transition-state theory on HSE06-D3(BJ)//r²SCAN+rVV10 gives MoOCl4 adsorbed on a full inhibitor layer of (dimethylamino)trimethylsilane (bound by SiMe3(NMe2) + H* → SiC3H9* + C2H7N; 2.8 per nm²), less one molecule per cell, on amorphous SiO2 with 4.1 OH per nm² (1.45 nm² cell) (remark: not checked against measurements; one patch of a glass that a learned potential made; the slab has a lower form; with estimated vibrations) an Arrhenius E_des for intact molecular desorption at 400 °C of 0.61 eV, a log10(k_des/s⁻¹) for molecular desorption at 250 °C of 10.7, a log10(k_des/s⁻¹) for molecular desorption at 400 °C of 12.0 and a log10(k_des/s⁻¹) for molecular desorption at 550 °C of 12.8. transition-state theory on r²SCAN+rVV10 predicts that AlCl3 adsorbed on a full inhibitor layer of butanethiol (bound by BuSH → C4H9* + S* + ½ H2; 2.7 per nm²), less one molecule per cell, on bare (110) face of tungsten (surface cell area 1.48 nm²) (remark: not checked against measurements; with estimated vibrations) has an Arrhenius E_des for intact molecular desorption at 250 °C of 2.44 eV, a log₁₀ of the Arrhenius prefactor for desorption of the intact molecule, in s⁻¹, at 250 °C of 16.7, a log10(k_des/s⁻¹) for molecular desorption at 150 °C of -12.4, a log10(k_des/s⁻¹) for molecular desorption at 250 °C of -6.8 and a log10(k_des/s⁻¹) for molecular desorption at 350 °C of -3.0. transition-state theory on HSE06-D3(BJ)//r²SCAN+rVV10 predicts that SiHCl3 adsorbed on a-Al₂O₃ slab with 7.2 surface OH per nm² (surface cell area 1.11 nm²) (remark: not checked against measurements; includes a surface proton's move; one patch of a glass that a learned potential made; the slab has a lower form) has an Arrhenius E_des for intact molecular desorption at 250 °C of 1.05 eV, a log10(k_des/s⁻¹) for molecular desorption at 150 °C of 5.1, a log10(k_des/s⁻¹) for molecular desorption at 250 °C of 7.5, a log10(k_des/s⁻¹) for molecular desorption at 350 °C of 9.1 and a log10(k_des/s⁻¹) for molecular desorption at 450 °C of 10.2. transition-state theory on r²SCAN+rVV10 predicts that MoO2Cl2 adsorbed on a full inhibitor layer of 1,2-ethanedithiol (bound by ethanedithiol + NH2* → C2H5S2* + NH3; 3.4 per nm²) on amorphous Si₃N₄ film surface with NH₂ and NH site densities of 4.3 and 4.3 nm⁻², respectively (surface cell area 1.16 nm²) (remark: not checked against measurements; one patch of a glass that a learned potential made; the reference layer relaxed to a lower form; the slab has a lower form; with estimated vibrations) has an Arrhenius E_des for intact molecular desorption at 400 °C of 0.63 eV, a log₁₀ of the Arrhenius prefactor for desorption of the intact molecule, in s⁻¹, at 400 °C of 17.8, a log10(k_des/s⁻¹) for molecular desorption at 250 °C of 11.7 and a log10(k_des/s⁻¹) for molecular desorption at 400 °C of 13.1. transition-state theory on rev-vdW-DF2//r²SCAN+rVV10 predicts that SiH4 adsorbed on amorphous HfO2 with 6.7 OH per nm² (1.19 nm² cell) (remark: not checked against measurements; one patch of a glass that a learned potential made) has an Arrhenius E_des for intact molecular desorption at 250 °C of 0.21 eV, a log10(k_des/s⁻¹) for molecular desorption at 150 °C of 11.8, a log10(k_des/s⁻¹) for molecular desorption at 250 °C of 12.3, a log10(k_des/s⁻¹) for molecular desorption at 350 °C of 12.6 and a log10(k_des/s⁻¹) for molecular desorption at 450 °C of 12.8. transition-state theory on optB88-vdW//r²SCAN+rVV10 gives (benzene)(1,3-cyclohexadiene)ruthenium adsorbed on Cu₂O(100) with 5.6×10¹⁴ cm⁻² bridging OH (copper native oxide model) (surface cell area 1.43 nm²) (remark: not checked against measurements) an Arrhenius E_des for intact molecular desorption at 250 °C of 0.87 eV, a log10(k_des/s⁻¹) for molecular desorption at 150 °C of 7.2, a log10(k_des/s⁻¹) for molecular desorption at 250 °C of 9.2, a log10(k_des/s⁻¹) for molecular desorption at 350 °C of 10.5 and a log10(k_des/s⁻¹) for molecular desorption at 450 °C of 11.4. transition-state theory on rev-vdW-DF2//r²SCAN+rVV10 predicts that trimethylaluminium adsorbed on bare (0001) face of ruthenium (surface cell area 1.01 nm²) (remark: this method missed its lab check on desorption) has an Arrhenius E_des for intact molecular desorption at 250 °C of 1.76 eV, a log10(k_des/s⁻¹) for molecular desorption at 150 °C of -1.8, a log10(k_des/s⁻¹) for molecular desorption at 250 °C of 2.2, a log10(k_des/s⁻¹) for molecular desorption at 350 °C of 4.9 and a log10(k_des/s⁻¹) for molecular desorption at 450 °C of 6.8. transition-state theory on rev-vdW-DF2//r²SCAN+rVV10 predicts that Si(NCO)4 adsorbed on bare Mo(110) (1.12 nm² cell) (remark: this method missed its lab check on desorption) has an Arrhenius E_des for intact molecular desorption at 250 °C of 4.79 eV, a log10(k_des/s⁻¹) for molecular desorption at 150 °C of -32.8, a log10(k_des/s⁻¹) for molecular desorption at 250 °C of -21.9, a log10(k_des/s⁻¹) for molecular desorption at 350 °C of -14.5 and a log10(k_des/s⁻¹) for molecular desorption at 450 °C of -9.2. transition-state theory on rev-vdW-DF2//r²SCAN+rVV10 predicts that methoxo(methyl)bis(methylcyclopentadienyl)hafnium adsorbed on a full inhibitor layer of acetylacetone (enol) (bound by Hacac → C5H7O2* + ½ H2; 2.7 per nm²), less one molecule per cell, on bare (111) face of copper (surface cell area 1.48 nm²) (remark: not checked against measurements; with estimated vibrations) has an Arrhenius E_des for intact molecular desorption at 250 °C of 0.85 eV, a log10(k_des/s⁻¹) for molecular desorption at 150 °C of 8.5, a log10(k_des/s⁻¹) for molecular desorption at 250 °C of 10.5 and a log10(k_des/s⁻¹) for molecular desorption at 350 °C of 11.8. transition-state theory on optB88-vdW//r²SCAN+rVV10 gives RuO4 adsorbed on a full inhibitor layer of 1,2,4-triazole (bound by triazole → C2H2N3* + ½ H2; 5.6 per nm²) on bare TiN(100) (1.78 nm² cell) (remark: not checked against measurements; with estimated vibrations) an Arrhenius E_des for intact molecular desorption at 250 °C of 0.42 eV, a log10(k_des/s⁻¹) for molecular desorption at 150 °C of 10.3, a log10(k_des/s⁻¹) for molecular desorption at 250 °C of 11.3 and a log10(k_des/s⁻¹) for molecular desorption at 350 °C of 12.0. transition-state theory on optB88-vdW//r²SCAN+rVV10 predicts that MoF6 adsorbed on a-TiO₂ slab with 4.1 surface OH per nm² (surface cell area 1.46 nm²) (remark: not checked against measurements; one patch of a glass that a learned potential made) has an Arrhenius E_des for intact molecular desorption at 250 °C of 0.65 eV, a log10(k_des/s⁻¹) for molecular desorption at 150 °C of 10.5, a log10(k_des/s⁻¹) for molecular desorption at 250 °C of 11.9 and a log10(k_des/s⁻¹) for molecular desorption at 350 °C of 12.9. transition-state theory on optB88-vdW//r²SCAN+rVV10 gives H2 adsorbed on a full inhibitor layer of butylphosphonic acid (bound by BuPO3H2 + OH* → PC4H10O3* + H2O; 4.7 per nm²) on a-Ta₂O₅ slab with 4.7 surface OH per nm² (surface cell area 1.27 nm²) (remark: r2SCAN+rVV10 missed its lab check on layers' densities and losses; one patch of a glass that a learned potential made; the reference surface relaxed to a lower form; the slab has a lower form) an Arrhenius E_des for intact molecular desorption at 250 °C of 0.11 eV, a log10(k_des/s⁻¹) for molecular desorption at 150 °C of 12.1, a log10(k_des/s⁻¹) for molecular desorption at 250 °C of 12.4, a log10(k_des/s⁻¹) for molecular desorption at 350 °C of 12.5 and a log10(k_des/s⁻¹) for molecular desorption at 450 °C of 12.6.